DFT results

crystal & case & theory & remark & E_seg,min (from a substitutional site in bulk NiSi, negative if bound) [eV] \\
\hline
B_Si substitutional defect at the (101) twin boundary in MnP-type NiSi & one segregated atom for every 1.01 nm² of boundary & PBEsol & not checked against measurements & -0.19 \\